DFT results

DFT (r2SCAN) run on EuH2(001) [Pnma, #62], film 13.8 angstroms in thickness finished: valence band maximum below the vacuum level = 1.96 eV
hybrid DFT (HSE06) run on IrZnGa [P-62m] (remark: doubtful: it includes the strain energy of another functional's geometry) finished: formation energy per atom = -0.40 eV atom⁻¹
DFT (PBEsol) run on Sc3TiN4 [Cmmm], neutral Ti-on-Sc antisite (site 1 of 2), 32-atom cell, from the pure elements finished: E_f = 0.62 eV
PET-OMat-S (machine-learned potential) run on IrPtTe6 [R-3, #148] finished: V/N = 26.0 Å^3/atom
DFT (PBEsol) run on Ca3Mg2Ag(110) [P4/mmm, #123], film 5.2 angstroms in thickness finished: computed band gap = 0.00 eV
hybrid DFT (HSE06) run on ordered Zr0.5Ti1.5N [Amm2, #38] finished: average DOS within approximately ±0.4 eV of the Fermi level = 0.370 states/eV per atom
DFT (r2SCAN) run on Co4PtNi3 [R3m], (11-20) surface, 3.8 Å film finished: surface energy γ = 2.29 J m⁻²
DFT (PBEsol) run on TaNb2Mo3(110) [P4/mmm, #123], film 9.0 angstroms in thickness finished: computed band gap = 0.00 eV
MACE-MPA-0+D3(BJ) (machine-learned potential) run on β-InSe [P63/mmc], Mn substituting for In, 1 in 16 finished: substitutional energy = 0.97 eV
rev-vdW-DF2 run on Mg2ScPd2 [P-3m1, #164] (remark: doubtful: it includes the strain energy of another functional's geometry) finished: formation energy per atom = -0.62 eV atom⁻¹
DFT (r2SCAN) run on NaLa2TlTe4 [P2/m], neutral La interstitial, 32-atom cell, from the pure elements finished: E_f = 0.36 eV
DFT (r2SCAN) run on MgZr2Au3, (101) film, film thickness ca. 12 Å, Miller indices {301} referred to the underlying tetragonal lattice finished: average DOS within approximately ±0.2 eV of the Fermi level = 0.785 states/eV per atom